HSE06 gives N on O's site next to interstitial H in monoclinic HfO2 (P21/c) (charge +1, spin 1/2, on the O site with 3 Hf at a mean 2.08 Å, about C1 symmetry, nucleus: Hf with 6 O at 2.03 to 2.21 Å and 1 N at 2.50 Å, 2.5 Å from the atom with the most spin) (remark: this charge is never the stable one; the isotropic part lacks core polarization) an isotropic component of the ¹⁷⁷Hf hyperfine tensor of 5.25 MHz and a dipolar ¹⁷⁷Hf hyperfine coupling constant T (A∥ = a_iso + 2T) of 5.92 MHz.